compound	system	method	remark	¹⁷O QCC (C_Q) [MHz]
InGaZnO4 quenched into the amorphous state at 270 K ps⁻¹	O atom (bonded to 1 In, 1 Ga and 1 Zn at 1.87 to 2.07 Å), no defects, quench #4	LAK on r2SCAN geometries	such values missed their lab check; a learned potential made the glass	5.17